Computed values

[r2SCAN meta-GGA] BiZn2ScO6 in R3: optical permittivity ε_opt = 5.04, ionic dielectric constant ε_ion = 15.2, refractive index n = 2.25, birefringence = 0.042, below-bandgap Fresnel reflectance = 0.147, electronic part of the polarisability (αel) = 16.0 Å³ per formula unit